Calculated properties

α-cristobalite SiO2(101) surface with 4.9 single silanol groups per nm², band of the O-H stretch of OH bonded to Hf (the 3rd highest in wavenumber of 3 such; one mode per cell) at the reacting site before the step Hf-O-H* + SiMe3(NMe2) → Hf-O-SiMe3* + HNMe2 (earlier: HfCl4 binds at O-H and loses Cl as HCl, then H2O replaces the grafted group's Cl with OH, releasing HCl (three times)), cell area 1.6 nm² by PBEsol (remark: such values missed their lab check in r2SCAN+rVV10) → harmonic vibrational wavenumber ν̃ 3708 1/cm
Nb3Al (Pm-3n), free-standing 0.92 nm diameter [110] nanowire, 28 atoms per repeat, as Al7Nb21, 300 K, current along the wire by r2SCAN (remark: not checked against measurements; magnetic here, unlike the bulk, perhaps spuriously; functionals differ widely on its moments) → ballistic conductance Gb 1.32 G₀, ballistic Landauer conductance per cross-sectional area G/A 0.152 ×10¹⁵ S/m², ballistic conductance per unit area relative to bulk 0.152, CRTA conductivity divided by the bulk value at identical τ 0.0810, percentage of ballistic conductance carried by majority-spin electrons 54 %
low-density amorphous InGaZnO4 (5.24 g/cm³), O atom (neighbours Ga at 1.85 Å (which has 4 O), Zn at 1.93 Å (4 O), In at 2.17 Å (6 O); 3.27 Å from the defect) at an O vacancy (charge 0; the missing O was bonded to 1 Ga and 2 Zn; nearest metals Ga at 1.6 Å, Zn at 1.7 Å, Zn at 2.1 Å, Zn at 2.9 Å and Ga at 3.0 Å) by r2SCAN with half a core hole (remark: such values missed their lab check; a learned potential made the glass; includes a lasting rearrangement of the glass) → O K-edge XANES onset shift (same atom, with defect minus without) 0.47 eV, O K-edge XAS spectral centroid relative to that of the same atom in the absence of the defect 0.09 eV
rutile germanium oxide, copper dopant on a germanium site (CuGe), charge +1, spin 2, about C2v symmetry, nucleus: Ge with 6 O at 1.82 to 1.98 Å, 2.94 Å from the atom with the most spin, mean of 2 alike by PBEsol on HSE06 geometries (remark: not a gapped ground state in this method) → e²qQ/h of ⁷³Ge 18.4 MHz, Voronoi atomic spin population ρ -0.005 electrons
beta-Si3N4 (P63/m), C on N's site next to Mg on Si's site, in its lowest form at each charge by HSE06 (remark: the pair may not be bound; its two charges lie on unlike sites or axes; not checked against measurements) → (−1/−2) thermodynamic transition level above the valence band edge 2.73 eV, ∂(ε(-1/-2) − E_VBM)/∂P 24 meV/GPa, pressure coefficient of the depth of the (-1/-2) charge transition level below the conduction band edge -10 meV/GPa
aqueous conversion of [Sn(C3H3O4)(H2O)3]⁺ (seesaw, singlet, ligand bound by 1 carboxyl O, protonated at carboxyl O) to [Sn(C3H3O4)(H2O)4]⁺ (square pyramidal, singlet, ligand bound by 1 carboxyl O, protonated at carboxyl O), balanced by liquid water; ligand, in any protonation state: malonate by ωB97M-V/SMD//B3LYP-D4 with 12 explicit outer waters and a learned potential's vibrations (remark: not checked against measurements; unsure by about 10 kJ/mol) → change in standard Gibbs free energy at 25 °C 19.0 kJ mol⁻¹
zinc blende ZnS, diffusion of interstitial gallium, path: the lowest for long-range travel, charge +3 by HSE06 (remark: not checked against measurements) → migration energy ΔEm 2.08 eV
amorphous In-Ga-O with In:Ga = 1:5, Ga atom (bonded to 5 O; 3.98 Å from the defect) at an O vacancy (charge +2; the missing O was bonded to 1 In and 2 Ga; nearest metals Ga at 2.2 Å, Ga at 2.4 Å, Ga at 2.8 Å, Ga at 2.8 Å and In at 2.9 Å) by HSE06 on r2SCAN geometries (remark: such values missed their lab check; a learned potential made the glass) → ⁷¹Ga QCC (C_Q) -19.6 MHz
chlorine-passivated Si(100)-2×1 surface with one chlorine atom on each dimer atom, etch step (*Si)2(*SiCl)SiCl + ClF(g) → (*Si)2SiClF + *SiCl2 (ClF breaking the Si-Si dimer bond), 1.18 nm² surface cell by rev-vdW-DF2//r2SCAN+rVV10 (remark: r2SCAN+rVV10 missed its lab check on barriers; a lower path may exist; for an etchant aimed at that atom, though a free one may go elsewhere; the molecule's second half may instead land elsewhere or escape) → reverse activation energy 3.83 eV
bilayer of a-La2O3 on top of a-HfO2, O atom (bonded to 3 La at 2.26 to 2.37 Å; 3.8 Å from the defect's centre; 6.2 Å into the amorphous La2O3 from the interface) at an O vacancy (charge +1; spin moment 1 μB; 3.5 Å into the amorphous La2O3 from the interface) in a stack by PBEsol ΔSCF on HSE06 geometries (remark: atoms' shifts narrowly missed their lab check; one small model of the interface; the mean of any spin-split line) → O 1s binding energy shift with respect to the same atom without the defect 0.01 eV
amorphous Ga-Zn-O with Ga:Zn = 1:5, O atom (neighbours Ga at 1.84 Å (which has 3 O), Ga at 1.88 Å (4 O), Zn at 2.05 Å (4 O); 2.51 Å from the defect) at an O vacancy (charge +1; the missing O was bonded to 1 Ga and 3 Zn; nearest metals Ga at 1.7 Å, Zn at 2.0 Å, Zn at 2.6 Å, Zn at 2.8 Å and Ga at 3.2 Å) by HSE06 on r2SCAN geometries (remark: a learned potential made the glass; this form is never the stable one in HSE06) → integrated s spin density within the atom's PAW sphere 0.005 electrons, np↑ − np↓ within the atomic PAW sphere 0.084 electrons
niobium(IV) carbide (Fm-3m, No. 225), V_C–N complex, N coordinated by 6 Nb, vacancy formation energy included, N referenced to N2 gas and removed C to elemental C by r2SCAN (remark: not checked against measurements; the defect's cell may have distorted, which slightly raises its energy) → energy of solution ΔE_sol (ZPE not included) -1.00 eV, ZPE-corrected solution energy -1.00 eV
h-boron nitride (P63/mmc, No. 194), carbon-silicon pair (CN–SiB), at the measured lattice, charge +1, spin 1/2, about Cs symmetry, nucleus: N with 2 B at 1.44 to 1.45 Å and 1 Si at 1.67 Å, 2.76 Å from the atom with the most spin, mean of 2 alike by HSE06 → Np↑ − Np↓ in the atom's PAW sphere 0.012 electrons
a free-standing (112) film of 8 cation layers cut from tetragonal (P42/nmc) HfO2, indexed on a 3.6 × 3.6 × 5.2 Å cell, with 4 H2O taken up on each face per 36 Å² cell by PBEsol on r2SCAN+rVV10 geometries (remark: the same calculation in r2SCAN+rVV10 missed its lab check; the bare film is only metastable; it may have no barrier to the lower form; only metastable) → binding energy per adsorbed H2O relative to the pristine film (negative for favorable binding) -1.353 eV
reaction Si2H6* → 2 SiH3* on Ru/Si-terminated CsCl-type RuSi(110) precovered with 7.2 Cl per nm², surface cell area 0.97 nm² by rev-vdW-DF2 (remark: not checked against measurements; the surface itself rearranges; the layer rearranges into a higher form than its reference, and a lower one may exist) → reaction energy at infinite separation of the adsorbed species 0.08 eV
atomic H adsorbed on Al-terminated θ-CuAl2(001) precovered with 21.9 H per nm², surface cell area 1.46 nm² by optB88-vdW//rev-vdW-DF2 (remark: the same calculation in rev-vdW-DF2 missed its lab check on clean surfaces; the surface itself rearranges) → reaction energy of formation from gaseous H2 0.31 eV, change in adsorbate binding energy from the clean surface (positive = weakened, negative = strengthened) 0.45 eV
germanium, tin-fluorine pair (Sn_{Ge}–F_{i}), lattice fixed at experiment, defect charge +1, C1 symmetry slightly distorted from Cs by PBEsol → length of the F–Ge bond at the defect center in a supercell of 64 lattice sites with single-k-point sampling 1.908 Å
reaction Rh(Me-amd)(CO)2* → Rh(CO)2* + Me-amd* on Rh(111) precovered with 7.6 CO per nm², 1.57 nm² cell, Me-amd: N,N'-dimethylacetamidinate by optB88-vdW//rev-vdW-DF2 (remark: the same calculation in rev-vdW-DF2 missed its lab check on clean surfaces' barriers; any barrier to entering the layer is left out) → ETS relative to the gas-phase reactant -2.29 eV
Ru2Al3 (I4/mmm, No. 139), sodium diffusion by exchange with a vacancy, Ru-site substitutional–vacancy pair, vacancy also on the Ru site by RPBE on r2SCAN geometries (remark: not checked against measurements) → solute–vacancy binding enthalpy at 0 K (positive when the pair is bound) 0.75 eV
amorphous Ga-Zn-O with Ga:Zn = 1:2, O atom (bonded to 2 Ga and 2 Zn; 2.92 Å from the defect) at interstitial H (charge -1; as a hydroxyl; nearest metals Ga at 2.4 Å, Ga at 2.6 Å, Zn at 2.6 Å, Zn at 2.8 Å and Zn at 3.0 Å) by LAK on r2SCAN geometries (remark: such values missed their lab check; a learned potential made the glass; metals trap two of the electrons, and in HSE06 such forms are almost never as stable as charge +1) → ¹⁷O C_Q 3.23 MHz
amorphous In-Ga oxide (In:Ga = 3:1), In atom (with a share of the trapped electrons; neighbours O at 2.09, 2.22, 2.27 and 2.29 Å; nearest metal In at 2.86 Å; 2.52 Å from the defect) at interstitial H (charge -1; as a hydroxyl; nearest metals In at 2.5 Å, In at 2.6 Å, In at 2.8 Å, In at 3.0 Å and In at 3.3 Å) by LAK ΔSCF on r2SCAN geometries (remark: not checked against measurements; a learned potential made the glass; it may ionize in a larger cell; metals trap two of the electrons, and in HSE06 such forms are almost never as stable as charge +1; without the cell's charged background, about 0.2 eV higher per unit of positive charge) → XPS chemical shift ΔEb of the In 3d level relative to its mean in the defect-free film -0.27 eV
amorphous Ga-Zn oxide (Ga:Zn = 2:1), O atom (bonded to 3 Ga; 2.46 Å from the defect) at an O vacancy (charge 0; the missing O was bonded to 2 Ga and 1 Zn; nearest metals Zn at 1.5 Å, Ga at 1.6 Å, Ga at 1.8 Å, Ga at 3.1 Å and Ga at 3.3 Å) by r2SCAN (remark: not checked against measurements; a learned potential made the glass; with the core hole its sign may differ) → initial-state contribution to the O 1s binding energy shift from the average over O atoms in the defect-free film -0.33 eV, initial-state O 1s core-level binding energy shift relative to the same atom in the defect-free structure 0.07 eV
anatase (titania), cobalt dopant on a titanium site (CoTi), charge -1, spin 2, about Cs symmetry, nucleus: O with 1 Co at 1.88 Å and 2 Ti at 1.92 to 1.97 Å, 1.88 Å from the atom with the most spin by DD-PBE0 on HSE06 geometries → Fermi contact hyperfine coupling a_iso of ¹⁷O -19.3 MHz, uniaxial hyperfine constant b of the oxygen-17 nucleus (A∥ = a + 2b) -3.19 MHz, eQV_zz/h at the ¹⁷O nucleus -2.23 MHz, Voronoi atomic spin population ρ 0.186 electrons
single Ru adatom on a single pseudomorphic layer of Cu on Pt(111) by r2SCAN+rVV10 (remark: the adatom is metastable, as it's lower once it enters or rearranges the surface; it's partly embedded in the top layer; functionals disagree on its spin; the added element's arrangement is assumed) → shortest interatomic distance to Cu at the equilibrium adsorption site (lowest in energy) 2.37 Å, height above the topmost atom of the clean surface at the most stable adsorption site 0.87 Å, Bader charge at the most stable site 0.13 e, unsigned Hirshfeld spin moment of the adatom in its ground-state adsorption site 2.39 μB
baddeleyite (zirconium oxide), carbon-yttrium pair (CO–YZr), charge +2, spin 1/2, on the O site with 3 Zr at a mean 2.09 Å, about C1 symmetry, nucleus: O with 4 Zr at 2.13 to 2.32 Å, 2.59 Å from the atom with the most spin by r2SCAN on HSE06 geometries (remark: in a test radical the isotropic part was over 25% off the all-electron value) → Fermi contact hyperfine coupling a_iso of ¹⁷O -9.49 MHz, uniaxial hyperfine constant b of the oxygen-17 nucleus (A∥ = a + 2b) -2.41 MHz
Na-for-Zn substitution at the (21-30) 180° domain wall of wurtzite-structure ZnO, IDB*-type boundary kinked every 2½ cells, advancing by displacement of its kinks, defect in the -1 charge state, 89 Å² of wall per defect by r2SCAN on r2SCAN+rVV10 geometries (remark: not checked against measurements) → DW migration barrier, defect-free, same wall area 0.486 eV
amorphous Ga2O3, O atom (bonded to 3 Ga; 3.63 Å from the defect) at interstitial H (charge +1; as a hydroxyl; nearest metals Ga at 2.5 Å, Ga at 2.5 Å, Ga at 2.8 Å, Ga at 2.9 Å and Ga at 3.2 Å) by HSE06 on r2SCAN geometries (remark: such values missed their lab check; a learned potential made the glass; includes a lasting rearrangement of the glass) → ¹⁷O C_Q 4.78 MHz
Si3≡Si• dangling bond near the HfO2/Si(001) interface, 0.6 Å into the Si from interface 1, the upper (001) face of Si against HfO2, total charge 0, reaction: Si-H + HF → Si-F + H2 by HISS (remark: one path at one site in one model; an end point may not be fully relaxed; more than one step, with one saddle converged; not checked against measurements) → energy barrier from the initial state to the transition state 1.44 eV
hydroxylated wurtzite ZnO(10-10), with 3.0 terminal OH, 3.0 bridging OH and 3.0 H2O per nm², surface O atom (bonded to Mo of the adsorbate; accepting an H bond from O; 2.0 Å above the adsorbate-free surface's top heavy atom) beside reacted MoF6 (turned into F6MoO (with O from the slab, on Zn)), coverage 0.75 per nm² by r2SCAN on r2SCAN+rVV10 geometries (remark: other products may be lower; less sure, as electrons probably drifted into a level that the hole pulls down) → O Bader charge (core-hole state, incl. hole charge) -0.51 e
amorphous Ga-Zn-O with Ga:Zn = 5:1, O atom (of a hydroxyl; neighbours Ga at 1.83 Å (which has 4 O), Ga at 2.06 Å (5 O); H at 0.973 Å; 0.97 Å from the defect) at interstitial H (charge +1; as a hydroxyl; nearest metals Ga at 2.4 Å, Zn at 2.6 Å, Ga at 2.6 Å, Zn at 3.1 Å and Ga at 3.1 Å) by LAK with a full core hole on r2SCAN geometries (remark: such values missed their lab check; a learned potential made the glass; includes a lasting rearrangement of the glass) → O K-edge XANES onset shift (same atom, with defect minus without) 1.52 eV, O K-edge XAS spectral centroid relative to that of the same atom in the absence of the defect 1.08 eV
4H-carborundum, silicon-vacancy pair (SiC–VC), polytype 4H, defect charge -1, local symmetry C1 by r2SCAN → mean separation of the defect's silicon atom from 4 neighbouring silicon atoms 2.187 Å, total magnetic moment (spin contribution) 1 μB
amorphous SiO_x (x = 1.75) in a supercell of composition Si40O70, reaction Si-Si + HCl → Si-Cl + H-Si of one molecule with one Si-Si bond, at one representative 2.34 Å bond, attacked Si coordinated to 3 O and 1 Si, leaving Si coordinated to 3 O and 1 Si at 102°, 115° and 120° to that bond by r2SCAN+rVV10 (remark: the glass is a bond-switching model; other bonds change too; the highest of 2 saddles) → zero-point energy correction to the transition-state energy relative to the free gas and the empty glass 0.03 eV